DFT results

* CaLa2ThN4 in I4/mmm: PET-OMat-S (machine-learned potential) Voigt–Reuss–Hill shear modulus 59.95 GPa, Young's modulus (Voigt–Reuss–Hill average) 154.6 GPa, C11 198.1 GPa, C12 98.96 GPa, C13 86.75 GPa, C33 164.9 GPa
* Sc2PTe2 in R-3m, isolated sheet, 3 monolayers: r2SCAN+SOC work function φ 5.65 eV
* (001)-oriented Sc3GeTe2 surface in Fddd, slab thickness = 6.0 Å: HISS work function φ 3.71 eV
* Ca2MgCu2 in P-3m1, neutral H in an interstitial position (H_{i}), relative to the pure elements, supercell of 30 atoms: DFT-HSE06 (remark: doubtful: it includes the strain energy of another functional's geometry) formation enthalpy -0.52 eV
* Pd3Se8 in R-3, neutral H in an interstitial position (H_{i}), relative to the pure elements, supercell of 44 atoms: DFT-PBEsol formation enthalpy 0.56 eV
* (100)-oriented Ag7Al surface in I4/mmm, slab thickness = 8.1 Å: DFT-r2SCAN work function φ 4.35 eV
* ZnReF6 in R-3, Al on the Zn site (Al_{Zn}), 1-in-4 replacement: DFT-PBEsol total spin magnetic moment of the cell 11 Bohr magnetons, largest on-site spin moment 1.702 Bohr magnetons
* LiMnO4 (lithium permanganate) in Cmcm, Mg on the Li site (Mg_{Li}), 1-in-8 replacement: DFT-HSE06 computed largest energy gap near the Fermi level 2.411 eV, computed HOMO-LUMO gap 0.000 eV
* Ca2AuP in Cm: evGW0@r2SCAN computed E_gap 0.99 eV
* (010)-oriented double perovskite La2NiPtO6 surface, slab thickness = 5.7 Å: HSE12s ionisation energy 6.38 eV
* Sc9HfAl2 in P4/mmm, neutral Sc-site vacancy (V_{Sc}) (site 4 of 4), relative to the pure elements, supercell of 24 atoms: DFT-r2SCAN formation enthalpy 1.95 eV
* PtAg3 in Pm-3m, Mo on the Pt site (Mo_{Pt}), x_Mo = 11.1%: r2SCAN+D3(BJ) near-Fermi-level density of states (DOS, window half-width ≈ 0.4 eV) 0.304 states/eV per atom, spin polarisation in the vicinity of the Fermi level -1.34 %, total spin magnetic moment of the cell 4.493 Bohr magnetons, largest on-site spin moment 3.300 Bohr magnetons
* IrPtSi in F-43m, As on the Si site (As_{Si}), 1-in-8 replacement: vdW-DF3-opt1 (remark: doubtful: it includes the strain energy of another functional's geometry) substitution energy 1.80 eV
* CuNiSbS3 in P212121: SOGGA (remark: doubtful: it includes the strain energy of another functional's geometry) formation enthalpy -0.30 eV atom⁻¹
* MoRhP in Pnma: DFT-PBEsol atomic volume 13.3 Å³/atom
* ZrPdGe in Cmc21: DFT-r2SCAN lattice constant a 4.290 angstrom, cell length b 7.427 angstrom, cell parameter along the c axis 6.689 angstrom, crystal density 8.424 g/cm^3, mean NN distance 2.625 angstrom, average distance from Zr to its 14 nearest neighbors 3.052 angstrom